{"formula": "monoclinic Cu2ZnSiSe3Te", "sg": "Cm", "case": "neutral Zn on the Si site, 32-atom cell", "xc": "mBEEF", "computed widest gap near the Fermi level [eV]": 0.734, "computed gap between filled and empty levels [eV]": 0.000}